* Hf(CpH)(NH2)Cl2 adsorbed on Hf/N-terminated HfN(100): rev-vdW-DF2 longest C-C bond length in the adsorbate 1.54 Å, internal Hf-Cl bond length of the adsorbate 2.64 Å, internal Hf-N bond length of the adsorbate 2.21 Å
* cyclo[CH(SiH3)CHCHCHCH]* on Si-terminated Mo5Si3(110): rev-vdW-DF2 (remark: some starts fell apart, so it may be short-lived) longest C-C bond length in the adsorbate 1.58 Å
* Cu(CH3N(CH3)CH2C(CH3)O)(dmap) adsorbed on Al/Cu-terminated η2-CuAl(001) (axes b < c < a), dmap: 1-dimethylamino-2-propoxide: rev-vdW-DF2 longest C-C bond length in the adsorbate 1.55 Å, internal Cu-O bond length of the adsorbate 2.21 Å, max. C-O bond length (adsorbate) 1.45 Å, max. C-N bond length (adsorbate) 1.50 Å, internal Cu-N bond length of the adsorbate 2.17 Å